Computed values

| formula | system | method | remark | result |
|---|---|---|---|---|
| RhSi deposition by thermal ALD on (011)-oriented, silicon-terminated RhSi (isostructural with MnP, b < a < c) exposed to cyclopentadienylbis(ethene)rhodium and then SiH4 in each cycle | doses: 10 Pa for 2 s then 100 Pa for 10 s, with 5 s purges | a mean-field microkinetic model on r²SCAN+rVV10//rev-vdW-DF2 (worse than guessing on published processes) | this model missed its lab check; the model has no sink for the precursor's carbon, so any that stays limits growth; no growth of RhSi; that may be false, as this functional puts deposition too far uphill | net Rh growth per cycle (100 °C) 0.00 atoms/nm²; net Si growth per cycle (100 °C) 0.00 atoms/nm² |
| thermal ALD of Rh on Rh(211) using Rh(acac)(cod) and SiH4 | doses: 10 Pa for 2 s then 100 Pa for 10 s, with 5 s purges, acac: acetylacetonate, cod: 1,5-cyclooctadiene | a mean-field microkinetic model on optB88-vdW//rev-vdW-DF2 (worse than guessing on published processes) | this model missed its lab check; every site acts as a step edge in the model; the precursor already loosens a ligand as it lands; the model has no sink for the precursor's carbon, so any that stays limits growth; saturation is unsure, as dense layers rebuild the surface; no growth of Rh, with solid Si favoured; that may be false, as this functional puts deposition too far uphill | net Rh growth per cycle (100 °C) 0.00 atoms/nm²; net Rh growth per cycle (200 °C) 0.00 atoms/nm²; net Rh growth per cycle (300 °C) 0.00 atoms/nm²; net Rh growth per cycle (400 °C) 0.00 atoms/nm² |